rev-vdW-DF2//r²SCAN+rVV10 run on MeOH adsorbed on Si(111), with one CH3 on each top Si atom, coverage 0.87 per nm², intact (remark: not checked against measurements) finished: electronic adsorption energy ΔE_ads, exothermic negative = -0.17 eV
rev-vdW-DF2//r²SCAN+rVV10 run on MeSH adsorbed on α-quartz SiO2(0001) with 9.7 geminal silanols per nm², coverage 0.70 per nm², intact (remark: the same calculation in r2SCAN+rVV10 missed its lab check) finished: electronic adsorption energy ΔE_ads, exothermic negative = -0.35 eV